Calculated properties

Q: What does HSE06 give for N on C's site next to a vacancy of Si in 4H-SiC in P63mc (on the hexagonal site of C and the quasi-cubic site of Si, net spin 2 μB at charge -1 and 1 μB at charge -2)?
A: The (-1/-2) level relative to the valence band maximum is 2.30 eV and the (-1/-2) level's depth below the conduction band minimum is 0.84 eV.

Q: What does LAK on r²SCAN geometries give for a Zn atom (bonded to 3 O and 1 H; to 4 O without the defect; 1.90 Å from the defect) at an O vacancy holding one H (charge +1; as H on metal; the missing O was bonded to 1 Ga and 2 Zn; nearest metals Ga at 1.7 Å, Zn at 2.0 Å, Zn at 2.1 Å, Ga at 3.0 Å and Zn at 3.4 Å) in a-Ga-Zn-O (cation ratio Ga:Zn = 1:2) (remark: such values missed their lab check; a learned potential made the glass)?
A: The ⁶⁷Zn quadrupolar coupling constant C_Q is -38.1 MHz.

Q: What does r²SCAN on r²SCAN+rVV10 geometries give for a Si atom (bonded to 2 Cl, and to N and Ti of the surface) of intact adsorbed SiCl2 on pristine TiN(100) (coverage 0.86 per nm²)?
A: The Bader atomic charge q(Si) in the electronic ground state is 1.59 e, the Bader charge on Si in the core-hole state, including the charge of the hole is 1.11 e and the gain in QTAIM electron population of the adsorbate due to the core hole (exaggerates the charge transfer) is 1.06.

Task: estimate the rev-vdW-DF2 result for an ordered monolayer of the carboxylic acid C7H5F9O2 (R-COOH → RCOO* + ½ H2, R = 1H,1H,2H,2H-perfluorohexyl) on (100) face of bare copper (3.16 molecules per nm², 1 per cell) (remark: this kind of calculation missed its lab check).
Answer: d<sub>SAM</sub> (top uncoated-surface atom to top adsorbate atom, excl. H) 8.7 Å

Q: What does PBEsol ΔSCF on r²SCAN geometries give for a Zn–F defect pair (Zn<sub>Ga</sub>–F<sub>O</sub>) in β-gallium(III) oxide (charge 0, on the O site with 3 Ga at 1.84 to 1.94 Å and the Ga site with 4 O at 1.84 to 1.87 Å, atom: F with 2 Ga at 2.06 Å, 1 Zn at 2.09 Å and 1 O at 2.57 Å, part of the defect) (remark: such values missed their lab check, which had only other elements)?
A: The ΔE<sub>B</sub>(F 1s) relative to F_O (q = +1) is -0.82 eV.

Task: estimate the HSE06 result for a Zn–N defect pair (Zn<sub>Sn</sub>–N<sub>O</sub>) in rutile tin dioxide (in its lowest form at each charge) (remark: not checked against measurements).
Answer: algebraically smallest eigenvalue of P<sub>ij</sub>, the elastic dipole tensor, in the +3 charge state with E<sub>F</sub> at the valence-band edge (positive if the crystal expands) 2.1 eV, middle of the three eigenvalues of the elastic dipole P, charge state q = +3, Fermi level pinned at the VBM, P > 0 for expansion 12.0 eV and largest principal elastic dipole component, q = +3, Fermi level referenced to and set at the VBM (positive sign for lattice dilation) 19.3 eV

Q: What does collision-limit rate theory on PBE0-D3(BJ)//ωB97X-D3(BJ) give for the ligand-exchange pathway from Ga(C<sub>2</sub>H<sub>5</sub>)(CH<sub>3</sub>)<sub>2</sub> + Al(CH<sub>3</sub>)<sub>3</sub> to Ga(CH<sub>3</sub>)<sub>3</sub> + Al(C<sub>2</sub>H<sub>5</sub>)(CH<sub>3</sub>)<sub>2</sub> in the gas phase (remark: not checked against measurements; no saddle was found, and the real rate may be far lower)?
A: The upper bound on log10 k<sub>HPL</sub> at 100 °C (k in cm³/molecule/s) is -10.1, the upper bound on log10 k<sub>HPL</sub> at 200 °C (k in cm³/molecule/s) is -10.0, the upper bound on log10 k<sub>HPL</sub> at 300 °C (k in cm³/molecule/s) is -9.9 and the upper bound on log10 k<sub>HPL</sub> at 400 °C (k in cm³/molecule/s) is -9.8.

Task: estimate the r²SCAN ΔSCF result for a Zn atom (neighbours O at 1.88, 1.93, 1.99 and 2.07 Å; nearest metal Zn at 2.63 Å) in amorphous Ga-Zn oxide (Ga:Zn = 1:1) (defect-free, quenched sample 3) (remark: not checked against measurements; a learned potential made the glass).
Answer: Zn 2p BE shift vs. mean Zn BE of the defect-free film 0.02 eV

Task: estimate the PW6B95-D3(BJ)//ωB97X-D3(BJ) result for the gas-phase oxidative addition PtCl2(CO)2 + H2S → PtH(SH)Cl2(CO)2 (remark: the same calculation in ωB97M-V missed its lab check on activation energies).
Answer: Δ‡H at 298 K (singlet PES, referenced to separated reactants) 158.4 kJ/mol

Task: estimate the r²SCAN+rVV10//rev-vdW-DF2 result for the Hf(NH<sub>3</sub>)F<sub>3</sub>* fragmentation step giving HfF<sub>3</sub>* + NH<sub>3</sub>* on a HfN(100) slab with an Hf/N mixed termination (remark: the same calculation in rev-vdW-DF2 missed its lab check).
Answer: intrinsic activation energy of the surface step, from the adsorbed reactant 0.67 eV

Q: What does rev-vdW-DF2 give for the band of the antisymmetric deformation of CH3 bonded to C (2 modes per cell) at the reacting site after the step O-H* + Hf(MeCp)2Me(OMe) → O-Hf(MeCp)Me(OMe)* + MeCpH on (101)-oriented alpha-cristobalite SiO<sub>2</sub> with 4.9 Q3 Si-OH surface sites per nm² (1.6 nm² cell) (remark: such values missed their lab check in r2SCAN+rVV10; the product may have lower forms)?
A: The intensity-weighted band center in the harmonic approximation is 1441 cm⁻¹.

Task: estimate the r2SCAN result for an O–Be defect pair (O<sub>As</sub>–Be<sub>Al</sub>) in cubic aluminum arsenide (charge 0).
Answer: average Bader charge of 3 Al atoms 2.8 Å from the defect center 2.09 e, average Bader charge of 3 As atoms 3.0 Å from the defect center -2.04 e, average Bader charge of 4 As atoms 4.0 Å from the defect center -1.96 e, average Bader charge of 3 As atoms 5.1 Å from the defect center -1.99 e and average Bader charge of 3 Al atoms 5.1 Å from the defect center 1.98 e

Q: What does rev-vdW-DF2 give for the reaction Ru(cod)(CO)3* → Ru(CO)3* + cod* on Ru(0001) precovered with 1.3 cod per nm² (1.59 nm² cell, cod: 1,5-cyclooctadiene) (remark: this method missed its lab check on clean surfaces' barriers; only an estimate, as no saddle converged)?
A: The apparent activation barrier, referenced to the gas-phase reactant is -1.26 eV and the transition-state energy relative to that on the clean surface, both referenced to the gas phase is 0.65 eV.

Q: What does r²SCAN+rVV10 give for a single Ti adatom on monolayer WS<sub>2</sub> under 1.5% of biaxial tension?
A: The shortest adatom–S bond length at the saddle point of the hop with the lowest activation energy is 2.42 Å, the saddle-point height over the outermost atom of the clean surface, lowest-energy hopping path is 1.83 Å, the atoms-in-molecules (AIM) charge at the saddle point of the minimum-barrier hop is 0.78 e and the size of the adatom's Hirshfeld spin moment at the activated state of the easiest hop is 2.80 Bohr magnetons.

Q: What does rev-vdW-DF2 give for the reaction H2O* → OH* + H* on Si-terminated IrSi(011) (axes b < a < c) precovered with 5.1 OH per nm² (1.57 nm² cell) (remark: this method missed its lab check on clean surfaces' barriers; the layer rearranges into a higher form than its reference, and a lower one may exist)?
A: The reverse activation energy relative to the separately adsorbed products is 0.97 eV.

Task: estimate the transition-state theory on rev-vdW-DF2 with r²SCAN+rVV10's prefactor result for an isolated Ga adatom on clean anatase TiO<sub>2</sub>(101) (remark: the same calculation in r2SCAN+rVV10 missed its lab check on barriers).
Answer: k<sub>hop</sub> per path along the easiest direction (T = 25 °C) 7.4e+07 s⁻¹, k<sub>hop</sub> per path along the easiest direction (T = 100 °C) 6.3e+08 s⁻¹, k<sub>hop</sub> per path along the easiest direction (T = 250 °C) 7.3e+09 s⁻¹ and k<sub>hop</sub> per path along the easiest direction (T = 400 °C) 2.8e+10 s⁻¹

Task: estimate the HSE06 result for a substitutional Zr atom (Zr<sub>C</sub>) in cubic diamond (carbon) (in its lowest form at each charge).
Answer: relaxation volume in charge state -1 with the Fermi level at the valence band maximum 16.3 Å³, relaxation volume for q = -1, E<sub>F</sub> at the CBM 15.5 Å³, lowest (most negative or least positive) strain derivative of the formation energy among defect orientations, (001) biaxial tension, charge state -1, Fermi level at the valence band maximum -886 meV/%, maximum dE_f/dε over defect orientations for biaxial tensile strain in the (001) plane, q = -1, E<sub>F</sub> at the VBM -759 meV/%, strain derivative of the defect formation energy for uniaxial stress along [110] (tensile strain positive), charge state -1, E<sub>F</sub> at the VBM, minimum over defect orientations -439 meV/% and maximum strain derivative of the defect formation energy over orientations, uniaxial tension along [110], charge state -1, Fermi level at the VBM -376 meV/%

Task: estimate the DD-r²SCAN result for a vacancy–Ca defect pair (V<sub>O</sub>–Ca<sub>Hf</sub>) in monoclinic hafnia (on the O site with 3 Hf neighbours at a mean 2.08 Å, net spin 0 μB at charge +2 and 1 μB at charge +1, in a metastable form at charge +1) (remark: one charge is never the lowest (negative U); from an extrapolated curve; such barriers missed their lab check, and real ones can be far lower).
Answer: classical electron capture barrier at charge +2 from the configuration coordinate diagram 0.29 eV

Task: estimate the PBEsol on HSE06 geometries result for a N–P defect pair (N<sub>i</sub>–P<sub>N</sub>) in alpha-gallium nitride (charge 0, spin 1/2, about Cs symmetry, nucleus: Ga with 3 N at 1.92 to 1.93 Å and 1 P at 2.17 Å, 2.17 Å from the atom with the most spin) (remark: the isotropic part lacks core polarization).
Answer: Fermi contact term for ⁶⁹Ga -46.5 MHz and ⁶⁹Ga anisotropic hyperfine parameter b (A∥ = a + 2b) -2.87 MHz

Task: estimate the r²SCAN+rVV10 result for the reaction SiH3Cl(g) → SiH3* + Cl* (dissociative adsorption; SiH3 goes to the Ge atom and Cl to the Sn atom) at the two atoms of one dimer (bare Ge and bare Sn) on otherwise H-covered Ge(001)-2×1 (2.56 nm² cell) (remark: not checked against measurements).
Answer: E<sub>ads</sub> before reaction (negative = bound) -0.49 eV and reaction energy ΔE, separated reactants → product -1.48 eV

Task: estimate the optB88-vdW//rev-vdW-DF2 result for atomic Si adsorbed on Si-terminated TaSi2(10-12) precovered with 11.8 Si per nm² (1.53 nm² cell) (remark: the same calculation in rev-vdW-DF2 missed its lab check on clean surfaces; the surface itself rearranges).
Answer: formation energy relative to SiH<sub>4</sub>(g) and H<sub>2</sub>(g) -0.15 eV and shift in adsorption energy vs. the clean surface (positive if weaker) 0.11 eV

Q: What does harmonic transition-state theory on rev-vdW-DF2 give for the CH<sub>3</sub>N(C)CH<sub>2</sub>CH(CH<sub>3</sub>)O + O → CH<sub>3</sub>N(C)CH<sub>2</sub>C(CH<sub>3</sub>)O + OH reaction with all species adsorbed on Ni(111) (remark: this method missed its lab check on barriers)?
A: The log10(k<sub>f</sub>/s⁻¹) at 200 °C, per site at unit coverages is -2.4, the log10(k<sub>f</sub>/s⁻¹) at 300 °C, per site at unit coverages is 0.4, the log10(k<sub>f</sub>/s⁻¹) at 400 °C, per site at unit coverages is 2.4 and the lg(k<sub>rev</sub>/s⁻¹) at 300 °C, site-normalised, unit coverages is 4.3.

Q: What does HSE06 ΔSCF on r²SCAN+rVV10 geometries give for a surface Zr atom (bonded to 6 O, and to P of the adsorbate; 1.1 Å below the adsorbate-free surface's top heavy atom) beside intact adsorbed PH3 on bare monoclinic ZrO2(-111) (coverage 0.75 per nm²) (remark: its lab check passed, but had no case like this; its calibration, in a metal, may not carry over; less sure for a transition metal in a compound)?
A: The Zr 3d5/2 core ionization energy (relative to the vacuum level of the surface with no adsorbate, calibrated using one experimental peak) is 186.89 eV.

Task: estimate the r²SCAN+rVV10 result for an N atom (in C6H18N3Sn; bonded to 2 C and Sn; one of 2 alike) of reacted Sn(NMe2)4 (split into C6H18N3Sn (on Ge and Si) and C2H6N (on Si)) on bare Si<sub>0.5</sub>Ge<sub>0.5</sub>(100) slab with surface dimers buckled in a p(2 × 2) pattern (coverage 0.82 per nm²) (remark: one random arrangement of the alloy; other products may be lower).
Answer: shortest N–C bond 1.44 Å, largest bond length d(N–C) 1.45 Å, r(N-Sn) 2.03 Å and vertical position with respect to the top non-H surface atom prior to adsorption 2.4 Å

Q: What does LAK ΔSCF on r²SCAN geometries give for an In atom (neighbours O at 2.03, 2.04, 2.08, 2.25 and 2.27 Å; nearest metal In at 3.14 Å; 2.27 Å from the defect) at an O vacancy (charge +2; the missing O was bonded to 4 In; nearest metals In at 2.3 Å, In at 2.3 Å, In at 2.5 Å, In at 2.7 Å and Ga at 3.8 Å) in a-In-Ga-O (cation ratio In:Ga = 2:1) (remark: not checked against measurements; a learned potential made the glass; without the cell's charged background, about 0.2 eV higher per unit of positive charge)?
A: The In 3d BE shift vs. mean In BE of the defect-free film is 0.25 eV.

Task: estimate the RPBE on r²SCAN geometries result for Au replacing Al (Au<sub>Al</sub>) in AlIr in Pm-3m, No. 221 (remark: not checked against measurements; may not be converged with the cell's size).
Answer: solution energy of Au relative to bulk Au and bulk Al 2.73 eV

Task: estimate the ωB97M-V/SMD//B3LYP-D4 result for aqueous Al-N scission with H<sub>3</sub>PO<sub>4</sub> as the etching species (Al(OH)<sub>2</sub>(H<sub>2</sub>O)-NH<sub>2</sub> cluster for AlN) (3 further explicit waters, etchant at 1 mol/L, an alternative to the lowest path found, a path on which the metal first binds the new group) (remark: this method missed its lab check; the metal has fewer neighbors than in many solids, so may react far more easily than its film; the metal may hold too few waters; ωB97M-V's barriers on metals are below measured ones).
Answer: ΔG‡(25 °C, largest rise from reactants or any earlier minimum) 43.4 kJ/mol

Task: estimate the PBEsol on HSE06 geometries result for vanadium in an interstitial position in diamond-cubic germanium (at the measured lattice, charge +1, spin 2, about Td symmetry, nucleus: V with 10 Ge at 2.57 to 2.87 Å, part of the defect and with the most spin) (remark: not checked against measurements; not a gapped ground state in this method).
Answer: quadrupole coupling constant e²qQ/h for ⁵¹V 0.00 MHz

Task: estimate the HSE06 ΔSCF on r²SCAN+rVV10 geometries result for a C atom (bonded to 3 H and C; C-C 1.54 Å; one of 3 alike) of intact adsorbed W(NtBu)2(NMe2)2 on clean β-Si<sub>3</sub>N<sub>4</sub>(0001) surface (coverage 0.67 per nm²) (remark: its lab check passed, but had no case like this; the surface is metastable, as it has a lower form; partly dissociated, with a bond stretched by over 18%).
Answer: C 1s core ionization energy (relative to the vacuum level of the surface with no adsorbate, calibrated using one experimental peak) 291.03 eV

Task: estimate the r²SCAN molecular dynamics result for one impact of a neutral 50 eV Ar atom on initially bare Si(100), with buckled dimers (p(2×2)), after adding 13.5 F per nm² (incident along the normal, aimed at a point 0.1 Å from the middle of the widest gap between the top atoms, on a line that passes 1.44 Å from F 0.5 Å below the top and 0.89 Å from Si 3.5 Å below the top, slab at 0 K, depths below the host's highest atom, negative above it) (remark: one trajectory, not a mean).
Answer: slab kinetic energy at 0.8 fs 0.00 eV, slab kinetic energy at 5 fs 0.00 eV, slab kinetic energy at 9.2 fs 0.00 eV, slab kinetic energy at 13.4 fs 0.02 eV, slab kinetic energy at 17.7 fs 0.46 eV and slab kinetic energy at 22.2 fs 2.66 eV

Q: What does r2SCAN give for an O atom (bonded to 2 In and 2 Zn; 3.40 Å from the defect) at interstitial H (charge -1; as H on metal; nearest metals Zn at 1.6 Å, Zn at 2.4 Å, Zn at 2.4 Å, Zn at 2.7 Å and Zn at 3.2 Å) in a-In-Zn-O (cation ratio In:Zn = 1:3) (remark: not checked against measurements; a learned potential made the glass; usually not the lowest form at this charge; includes a lasting rearrangement of the glass; without the cell's charged background, about 0.2 eV higher per unit of positive charge; with the core hole its sign may differ)?
A: The initial-state ΔBE(O 1s) vs. the O mean in the defect-free film is 0.25 eV and the initial-state ΔBE(O 1s) vs. the same atom without the defect is 0.06 eV.

Task: estimate the r2SCAN result for the 11 O atoms (those within 4 Å of the defect) at interstitial H (charge -1; as H on metal; nearest metals Zn at 1.7 Å, Ga at 2.0 Å, In at 2.2 Å, In at 2.3 Å and Zn at 2.9 Å) in amorphous multicomponent oxide with In, Ga and Zn cations in a mole ratio of 2:3:1 (remark: not checked against measurements; a learned potential made the glass; usually not the lowest form at this charge; without the cell's charged background, about 0.2 eV higher per unit of positive charge).
Answer: average initial-state O 1s BE shift vs. the same atoms in the defect-free cell -0.07 eV